Calculated properties

At the r²SCAN level, SrTi2C2 in I4/mmm (cell parameters taken from SrMn2C2) shows a lowest q = 0 optical phonon frequency ν_opt (minus sign if imaginary) of 108.6 cm^-1.

According to GGA-PBEsol, SnGe in P3m1 (+1.5% biaxial strain parallel to (11-20)) has an E(ε) − E(0) of 4.339 meV/atom and an avg. in-plane stress (+ = tension) of 1.639 GPa.

According to HSE, LiGeNO in R3m has a computed smallest valence-to-conduction band gap at the same k-point of 4.118 eV.

According to PET-OMat-S+D3(BJ) (machine-learned potential), MgCd3Ge2O8 in R-3m has a lowest q = 0 optical phonon frequency ν_opt (minus sign if imaginary) of 60.35 cm^-1, a mean phonon thermal conductivity κ_ph at a temperature of 300 K of 6.878 W/(m K), a phonon thermal conductivity perpendicular to the c-axis at room temperature of 5.660 W/(m K), a lattice contribution to the c-axis thermal conductivity at room temperature of 9.313 W/(m K) and a directionally averaged lattice thermal conductivity at room temperature without isotope scattering of 7.039 W/(m K).

At the GFN1-xTB (tight binding) level, In4AlGaN6 in Pm (+2% axial strain along [100] at fixed cross-section) shows a lowest q = 0 optical phonon frequency ν_opt (minus sign if imaginary) of 62.09 cm^-1.

According to GGA-PBEsol, Ba3LaO4 in C2/m (-4.5% biaxial strain parallel to (001)) has a computed energy gap of 0.00 eV.

According to GGA-PBEsol, Al2CO in R-3m (at 12 GPa) (remark: doubtful) has a lattice contribution to the c-axis thermal conductivity at room temperature of 24.21 W/(m K).

According to r²SCAN, NaAlS2 in R3m has an atomic volume of 18.0 Å³ per atom.